Simulation summary

At the SOGGA level, NiPt7Cu in Imm2, No. 44 (remark: doubtful: it includes the strain energy of another functional's geometry) shows a Ni8Cu–Pt8Cu mixing energy (I4/mmm endmembers as reference) of -3.962 meV per atom.